First-principles data

compound & symmetry & functional & minimum optical phonon frequency ω$_{min}$ at the Γ point (imaginary modes negative) [1/cm] \\
\hline
SrThCl$_6$ & R-3 & PET-OMat-S+D3(BJ) (machine-learned potential) & 47.56 \\
Ra$_2$PdO$_3$ & Immm & PET-MAD-S 1.6 (machine-learned potential) & 69.17 \\
SrCu2Se2 & P-3m1 & MACE-MPA-0 (machine-learned potential) & 47.28 \\
Ca8Rh & Fm-3m & PET-OMat-S (machine-learned potential) & 58.36 \\
Ti$_3$Mo$_2$Pt & P4/mmm & EAM (force field) & 93.27 \\
BaSrMg2Bi4 & I4mm & r2SCAN meta-GGA & -87.98 \\
Zr$_2$Pd$_4$ZnAl & P-3m1 & DFT (PBEsol) & 75.42 \\
Rb$_2$NaP & P6$_3$/mmc & DFT (PBEsol) & 52.66 \\